Calculated properties

When the reaction [CHO2]* + MoCl5 → Cl* + [CHO2]MoCl4* at a full inhibitor layer of HCOOH (bound by HCOOH → CHO2* + ½ H2; 7.4 per nm²) on bare W(110) surface (surface cell area 1.48 nm², p = 10 Pa) is calculated with transition-state theory on optB88-vdW//r2SCAN+rVV10 (remark: not checked against measurements; with estimated vibrations), the Arrhenius activation energy of the reaction from the adsorbed state (400 °C) is 1.50 eV, the log10 of the rate constant of the reaction from the adsorbed state in s⁻¹ (400 °C) is 2.0, the log10 of the reverse rate constant in s⁻¹ (400 °C) is 6.2 and the log10 of the forward rate per site in s⁻¹, ignoring the reverse reaction (400 °C) is 1.4.

We ran r²SCAN on an O atom (bonded to 3 In and 1 Zn; 2.67 Å from the defect) at interstitial H (charge -1; as H on metal; nearest metals Zn at 1.6 Å, In at 1.8 Å, In at 3.2 Å, In at 3.4 Å and Ga at 3.5 Å) in amorphous 2:1:1 indium-gallium-zinc oxide (remark: such values missed their lab check; a learned potential made the glass; usually not the lowest form at this charge; includes a lasting rearrangement of the glass) and found that its quadrupole coupling C_Q of ¹⁷O is 5.15 MHz and its field-gradient asymmetry η is 0.10.

When the reaction Hf* + pyridine(g) → Hf(py)* (py = pyridine) at the added Hf atom (originally bonded to 6 F) on HfF4(100) + 1 HfF4 unit (surface area of 1.52 nm² per cell) is calculated with r2SCAN+rVV10 (remark: not checked against measurements), the reaction energy of the ligand's uptake is -1.83 eV.

We ran rev-vdW-DF2//r2SCAN+rVV10 on MoO2Cl2 adsorbed on a full inhibitor layer of aniline (bound by aniline → C6H6N* + H*; 4.5 per nm²) on bare C54 TiSi2(001) surface (A = 1.57 nm² per cell) (remark: not checked against measurements; it binds more strongly between the inhibitors; the slab has a lower form) and found that its molecular adsorption energy (negative if bound) is -0.33 eV.

We ran PBEsol + Boltzmann transport with a constant mean free path on NiPdSi (space group P-62m) (r2SCAN structure) (remark: not checked against measurements) and found that its transverse orbital magnetoresistance Δρ/ρ (averaged over three axes, with field times mean free path at 100 T nm) is 1.3 %, its transverse orbital magnetoresistance Δρ/ρ (averaged over three axes, with field times mean free path at 1000 T nm) is 47 %, its longitudinal orbital magnetoresistance Δρ/ρ (averaged over three axes, with field times mean free path at 100 T nm) is 0.43 % and its longitudinal orbital magnetoresistance Δρ/ρ (averaged over three axes, with field times mean free path at 1000 T nm) is 11 %.

When an Al atom (bonded to 3 C, and to N of the surface) of intact adsorbed AlMe3 on clean (0001) surface of β-Si3N4 (adsorbed at an areal density of 0.67/nm²) is calculated with HSE06 ΔSCF on r2SCAN+rVV10 geometries (remark: not checked against measurements; the surface is metastable, as it has a lower form; at best metastable, as a reacted form is lower), the core-level Al 2p3/2 binding-energy shift (relative to Al bonded to 3 C in gaseous AlMe3) is 1.77 eV.

We ran rev-vdW-DF2//r2SCAN+rVV10 on the reaction HfCl4 → HfCl3* + Cl* at a full inhibitor layer of butanethiol (bound by BuSH → C4H9S* + H*; 4.4 per nm²) on bare NiSi(010), in the setting Pnma, whose b is the shortest axis (1.13 nm² cell) (remark: not checked against measurements; other bonds change too; the slab has a lower form) and found that its reaction energy (from the separated reactants to the adsorbed products) is 0.38 eV.

We ran DFT-LDA on perovskite SrZrO3 with 2 Ca for Sr in 8 formula units (one quasi-random cell, stress-free, space group P21/m, pseudocubic axes a ≤ b ≤ c) (remark: the same calculation in PBEsol on the r2SCAN+rVV10 structure missed its lab check) and found that its optical permittivity along a is 4.64, its optical permittivity along b is 4.67 and its optical permittivity along c is 4.71.

When H_i in a-Ga-Zn-O (Ga:Zn = 1:2) (mean over 16 sites with 2 Zn around the site, Fermi level at the conduction band minimum, against ½H2) is calculated with HSE (remark: a learned potential made the glass; not checked against measurements), the formation energy (charge -1, counting only the hydride at -1) is 0.53 eV.

When the reaction Si-O + H2S → Si-SH + H-O of one molecule with one Si-O bond in amorphous-phase SiO2 (site selected as typical, Si–O distance 1.62 Å, first shell of 4 O for the attacked Si and 2 Si for the leaving O, Si–O–Si = 142°) is calculated with rev-vdW-DF2 on r2SCAN+rVV10 geometries (remark: the same calculation in r2SCAN+rVV10 missed its lab check on reaction energies; a learned potential made the glass), the reaction energy (from the free gas and the empty glass, negative if favourable) is 1.29 eV.

We ran rev-vdW-DF2 on the Ta(NH3)Cl5*-to-Ta(HCl)(NH2)Cl4* step on an ε-TaN(10-11) slab terminated by N atoms (remark: this method puts whole depositions too far uphill) and found that its reaction energy (each species adsorbed separately) is 3.08 eV.

When Ir on In's site in zinc-blende InP (space group F-43m) (net spin 2 μB at charge 0 and 3 μB at charge -1) is calculated with DD-r2SCAN (remark: the spin is unsure; such values missed their lab check), the emission width at 0 K (electron capture at charge 0) is 0.13 eV and the emission width at 0 K (hole capture at charge -1) is 0.13 eV.

When the initial uptake of bis(cyclopentadienyl)dihydridomolybdenum with no inhibitor on amorphous Si3N4 with 4.3 NH2 and 4.3 NH per nm² versus amorphous SiO2 with 4.1 OH per nm² (precursor at 10 Pa) is calculated with transition-state theory on HSE06-D3(BJ)//r2SCAN+rVV10 (no better than guessing on published processes) (remark: r2SCAN+rVV10 missed its lab check on sticking probabilities; first steps on ideal surfaces, not a film's selectivity; one patch of a glass that a learned potential made; the limits are for a further step that takes 1 s or no time; the slab has a lower form; this approach missed its lab check on selectivity; uptake on SiO2 may be too high), the lower limit of log10 of the uptake rate on Si3N4 over that on SiO2 (150 °C) is -22.1, the lower limit of log10 of the uptake rate on Si3N4 over that on SiO2 (250 °C) is -13.7, the upper limit of log10 of the uptake rate on Si3N4 over that on SiO2 (150 °C) is -14.1 and the upper limit of log10 of the uptake rate on Si3N4 over that on SiO2 (250 °C) is -11.6.

We ran r2SCAN+rVV10//rev-vdW-DF2 on adsorbed NH2 on Rh(111) with preadsorbed O at 9.9 atoms/nm² (in-plane cell area 1.01 nm²) (remark: the same calculation in rev-vdW-DF2 missed its lab check on clean surfaces; the layer rearranges into a higher form than its reference, and a lower one may exist; the search may have missed a lower arrangement of the layer; the slab's lower magnetic state isn't used) and found that its formation energy (against NH3(g) and H2(g)) is 0.03 eV and its change in adsorption energy from the clean surface (positive if weaker) is 0.61 eV.

We ran HSE06 on r2SCAN geometries on an O atom (bonded to 4 In; 3.49 Å from the defect) at interstitial H (charge -1; as H on metal; nearest metals Zn at 1.6 Å, In at 1.9 Å, In at 2.9 Å, Zn at 3.1 Å and In at 3.5 Å) in non-crystalline In-Zn oxide of metal composition In:Zn = 5:1 (remark: such values missed their lab check; a learned potential made the glass; usually not the lowest form at this charge) and found that its quadrupole coupling C_Q of ¹⁷O is 1.41 MHz.

We ran rev-vdW-DF2 on clean RuO2(110) with adsorbed TiCl4 (molecular adsorption, coverage 0.85 nm⁻²) (remark: the same calculation in r2SCAN+rVV10 missed its lab check; at best metastable, as a reacted form is lower in r2SCAN+rVV10) and found that its adsorption energy (negative if bound) is -1.26 eV.